C2H4* on Al/Ni-terminated NiAl(110) precovered with 6.4 Al(CH3)/nm², 0.94 nm² cell by RPBE//rev-vdW-DF2 (remark: the same calculation in rev-vdW-DF2 missed its lab check on clean surfaces) → chemisorption or physisorption energy (negative if bound) 0.06 eV
the gas-phase dissociative ionization e⁻ + Mn(OH) → Mn + OH⁺ + 2 e⁻ by r2SCAN-D4//ωB97X-D3(BJ) (remark: not checked against measurements) → thermochemical onset at 0 K 16.80 eV